| Compound | Symmetry | Theory | G_Hill [GPa] | VRH-averaged elastic modulus E [GPa] | Elastic constant C11 [GPa] | Elastic constant C12 [GPa] | Elastic constant C13 [GPa] | Elastic constant C33 [GPa] |
|---|---|---|---|---|---|---|---|---|
| rhombohedral CdZn6S7 | No. 160 | PET-OMat-S+D3(BJ) (machine-learned potential) | 29.98 | 79.05 | 119.7 | 50.19 | 44.30 | 135.8 |
| hexagonal TiZnAl | No. 194 | PET-OMat-S (machine-learned potential) | 78.87 | 189.1 | 213.9 | 62.83 | 54.07 | 176.9 |
| hexagonal Ti2Co3Si | No. 194 | MACE-MPA-0 (machine-learned potential) | 76.73 | 204.3 | 368.8 | 139.8 | 127.2 | 302.1 |
| tetragonal V8Hg | No. 139 | PET-MAD-S 1.6 (machine-learned potential) | 45.70 | 125.0 | 210.8 | 121.5 | 130.8 | 222.9 |